Computed values

HISS+SOC gives Al₂Si₂Yb (11-20) (P-3m1, No. 164) (4.1 Å film) (remark: doubtful: this k-mesh is coarse for a metal) an electron affinity χ of 3.72 eV.